First-principles data

| compound | symmetry | system | theory | a-axis length [Å] | lattice constant c [Å] | ρ_calc [g/cc] | mean nearest-neighbour (NN) spacing [Å] | shortest center-to-vertex distance in the Sn coordination polyhedron [Å] | maximum first-shell Sn–neighbour separation r_max [Å] |
|---|---|---|---|---|---|---|---|---|---|
| Pb3Ti2SnO9 | #99 | (001) plane strained biaxially by -0.75% | DFT-PBEsol | 3.913 | 12.71 | 8.360 | 2.040 | 1.979 | 2.026 |